Simulation summary

We ran DFT-LDA on ZrGeTe (P4/nmm) and found that its rigidity modulus is 67 GPa and its E is 165 GPa. We ran r²SCAN+rVV10 on InY3Se6 (Cmc21) and found that its rigidity modulus is 28 GPa and its E is 72 GPa. When RhNiSm2 (P21/m) is calculated with r²SCAN, the rigidity modulus is 25 GPa and the E is 69 GPa. We ran r²SCAN on Ta2PrN4 (Cmcm) and found that its rigidity modulus is 153 GPa and its E is 384 GPa. When Zn2Ca2Ba (Cmmm) is calculated with r²SCAN, the rigidity modulus is 11 GPa and the E is 29 GPa. We ran r²SCAN on Ca4MgAu (F-43m) and found that its rigidity modulus is 12 GPa and its E is 31 GPa. We ran r²SCAN on OsSi (Pm-3m) and found that its rigidity modulus is 142 GPa and its E is 372 GPa. When Sc2SbTe (P63/mmc) is calculated with r²SCAN, the rigidity modulus is 41 GPa and the E is 103 GPa. We ran r²SCAN on Ga3Co2La3 (C2/m) and found that its rigidity modulus is 32 GPa and its E is 82 GPa. We ran r²SCAN on DySe (Fm-3m) and found that its rigidity modulus is 37 GPa and its E is 97 GPa. We ran r²SCAN on Sn8ScFe7Cu16Se32 (I-42m) and found that its rigidity modulus is 22 GPa and its E is 60 GPa. We ran r²SCAN on MgIrO4 (P21/c) and found that its rigidity modulus is 78 GPa and its E is 204 GPa.